First-principles data

According to rev-vdW-DF2, atomic H adsorbed on Ru(10-15) precovered with 8.9 H per nm² (1.69 nm² cell) has a shortest bond from adsorbate H to surface Ru of 1.90 Å.